DFT results

## GeTa₂O₇ (#9)
PBE results
atomic volume: 12.9 Å^3/atom